crystal & space group & theory & result & observed \\
\hline
Sc$_{5}$BiSe$_{4}$ & Immm & the Boltzmann equation for a metal (on r2SCAN's electron-phonon coupling, with PBEsol's spin-orbit correction) & electron mean free path λ at 300 K (r2SCAN, with any SOC correction) 1.9 nm; intrinsic (phonon-limited) resistivity ρ$_{e}$-ph at T = 300 K (r²SCAN plus SOC correction, if any) 87.46 micro-ohm cm; 300 K resistivity of 8-nm-wide square nanowires from r2SCAN, corrected for spin-orbit interaction where applicable 84.1 micro-ohm cm; electron Drude lifetime τ$_{D}$ at T = 300 K from r2SCAN, with spin–orbit correction if any 3.1 fs; resistivity along the most resistive direction divided by that along the least resistive (r²SCAN, any spin-orbit correction included) 1.51; lowest principal value of ρ$_{e}$-ph at 300 K from r2SCAN with any correction for spin-orbit interaction 71.38 micro-ohm cm & - \\
Zr3Al3N & Fd-3m & phonons alone in r2SCAN, at 300 K & electron mean free path λ at 300 K (r2SCAN, with any SOC correction) 3.9 nm; intrinsic (phonon-limited) resistivity ρ$_{e}$-ph at T = 300 K (r²SCAN plus SOC correction, if any) 74.17 micro-ohm cm & - \\
W$_{7}$Ti & Im$\bar{3}$m & the Boltzmann equation for a metal (on r2SCAN's electron-phonon coupling, with PBEsol's spin-orbit correction) & electron mean free path λ at 300 K (r2SCAN, with any SOC correction) 23.5 nm; intrinsic (phonon-limited) resistivity ρ$_{e}$-ph at T = 300 K (r²SCAN plus SOC correction, if any) 6.74 micro-ohm cm; 300 K resistivity of 8-nm-wide square nanowires from r2SCAN, corrected for spin-orbit interaction where applicable 27.2 micro-ohm cm; electron mean free time in the Drude model at 300 K 26.2 fs; resistivity along the most resistive direction divided by that along the least resistive (r²SCAN, any spin-orbit correction included) 1.00; lowest principal value of ρ$_{e}$-ph at 300 K from r2SCAN with any correction for spin-orbit interaction 6.74 micro-ohm cm & - \\
Ti4C3S & P63/mmc & phonons alone in r2SCAN, at 300 K & electron mean free path λ at 300 K (r2SCAN, with any SOC correction) 13.3 nm; intrinsic (phonon-limited) resistivity ρ at 300 K 30.04 micro-ohm cm & - \\
TiHf$_{2}$N & Immm & the Boltzmann equation for a metal (on r2SCAN's electron-phonon coupling, with PBEsol's spin-orbit correction) & electron mean free path λ at 300 K (r2SCAN, with any SOC correction) 6.2 nm; intrinsic (phonon-limited) resistivity ρ$_{e}$-ph at T = 300 K (r²SCAN plus SOC correction, if any) 29.11 micro-ohm cm; 300 K resistivity of 8-nm-wide square nanowires from r2SCAN, corrected for spin-orbit interaction where applicable 25.0 micro-ohm cm; electron Drude lifetime τ$_{D}$ at T = 300 K from r2SCAN, with spin–orbit correction if any 12.9 fs; ρ$_{max}$/ρ$_{min}$ over crystal directions 2.65; e-ph-limited resistivity at 300 K, minimised over current direction 17.56 micro-ohm cm & - \\
NiCoSi$_{4}$ & R$\bar{3}$m & phonons alone in r2SCAN, at 300 K & electron mean free path λ at 300 K (r2SCAN, with any SOC correction) 23.8 nm; intrinsic (phonon-limited) resistivity ρ at 300 K 6.42 micro-ohm cm & - \\
Zr$_{3}$O$_{2}$ & R$\bar{3}$c & phonons alone in r2SCAN, at 300 K & electron mean free path λ at 300 K (r2SCAN, with any SOC correction) 11.6 nm; intrinsic (phonon-limited) resistivity ρ$_{e}$-ph at T = 300 K (r²SCAN plus SOC correction, if any) 68.68 micro-ohm cm & - \\
HfAl$_{3}$ (hafnium trialuminide) & P4/mmm & the Boltzmann equation for a metal (on r2SCAN's electron-phonon coupling, with PBEsol's spin-orbit correction) & electron mean free path λ at 300 K (r2SCAN, with any SOC correction) 14.3 nm; intrinsic (phonon-limited) resistivity ρ at 300 K 16.35 micro-ohm cm; 300 K resistivity of 8-nm-wide square nanowires from r2SCAN, corrected for spin-orbit interaction where applicable 35.2 micro-ohm cm; electron Drude lifetime τ$_{D}$ at T = 300 K from r2SCAN, with spin–orbit correction if any 21.0 fs; resistivity along the most resistive direction divided by that along the least resistive (r²SCAN, any spin-orbit correction included) 2.23; lowest principal value of ρ$_{e}$-ph at 300 K from r2SCAN with any correction for spin-orbit interaction 13.35 micro-ohm cm & HfAl3 (I4/mmm): resistivity = 16.8 μΩ cm (293 K) \\
Sc4TiN4 & I4/m & phonons alone in r2SCAN, at 300 K & electron mean free path λ at 300 K (r2SCAN, with any SOC correction) 7.8 nm; intrinsic (phonon-limited) resistivity ρ at 300 K 30.54 micro-ohm cm & - \\
La$_{3}$GeSe$_{2}$ & Immm & phonons alone in r2SCAN, at 300 K & electron mean free path λ at 300 K (r2SCAN, with any SOC correction) 10.2 nm; intrinsic (phonon-limited) resistivity ρ$_{e}$-ph at T = 300 K (r²SCAN plus SOC correction, if any) 26.41 micro-ohm cm & - \\
Sr$_{2}$N (strontium subnitride) & P$\bar{3}$m1 & phonons alone in r2SCAN, at 300 K & electron mean free path λ at 300 K (r2SCAN, with any SOC correction) 49.6 nm; intrinsic (phonon-limited) resistivity ρ$_{e}$-ph at T = 300 K (r²SCAN plus SOC correction, if any) 7.64 micro-ohm cm & - \\
Al$_{2}$Ta$_{3}$C & P4$_{1}$32 & the Boltzmann equation for a metal (on r2SCAN's electron-phonon coupling, with PBEsol's spin-orbit correction) & electron mean free path λ at 300 K (r2SCAN, with any SOC correction) 4.6 nm; intrinsic (phonon-limited) resistivity ρ$_{e}$-ph at T = 300 K (r²SCAN plus SOC correction, if any) 96.33 micro-ohm cm; 300 K resistivity of 8-nm-wide square nanowires from r2SCAN, corrected for spin-orbit interaction where applicable 152.6 micro-ohm cm; electron Drude lifetime τ$_{D}$ at T = 300 K from r2SCAN, with spin–orbit correction if any 13.6 fs; resistivity along the most resistive direction divided by that along the least resistive (r²SCAN, any spin-orbit correction included) 1.00; lowest principal value of ρ$_{e}$-ph at 300 K from r2SCAN with any correction for spin-orbit interaction 96.33 micro-ohm cm & - \\
AlYC & Cmcm & phonons alone in r2SCAN, at 300 K & electron mean free path λ at 300 K (r2SCAN, with any SOC correction) 20.3 nm; intrinsic (phonon-limited) resistivity ρ$_{e}$-ph at T = 300 K (r²SCAN plus SOC correction, if any) 22.11 micro-ohm cm & - \\
AlZr$_{2}$C MAX phase & P6$_{3}$/mmc & phonons alone in r2SCAN, at 300 K & electron mean free path λ at 300 K (r2SCAN, with any SOC correction) 8.5 nm; intrinsic (phonon-limited) resistivity ρ$_{e}$-ph at T = 300 K (r²SCAN plus SOC correction, if any) 23.47 micro-ohm cm & - \\
Sc$_{5}$CS$_{4}$ & I4/m & phonons alone in r2SCAN, at 300 K & electron mean free path λ at 300 K (r2SCAN, with any SOC correction) 5.7 nm; intrinsic (phonon-limited) resistivity ρ$_{e}$-ph at T = 300 K (r²SCAN plus SOC correction, if any) 24.67 micro-ohm cm & - \\
Ti$_{4}$CsGe$_{2}$Si$_{2}$Te$_{4}$ & C222 & the Boltzmann equation for a metal (on r2SCAN's electron-phonon coupling, with PBEsol's spin-orbit correction) & electron mean free path λ at 300 K (r2SCAN, with any SOC correction) 11.6 nm; intrinsic (phonon-limited) resistivity ρ$_{e}$-ph at T = 300 K (r²SCAN plus SOC correction, if any) 27.44 micro-ohm cm; 300 K resistivity of 8-nm-wide square nanowires from r2SCAN, corrected for spin-orbit interaction where applicable 29.4 micro-ohm cm; electron Drude lifetime τ$_{D}$ at T = 300 K from r2SCAN, with spin–orbit correction if any 25.8 fs; ρ$_{max}$/ρ$_{min}$ over crystal directions 118.35; e-ph-limited resistivity at 300 K, minimised over current direction 18.34 micro-ohm cm & - \\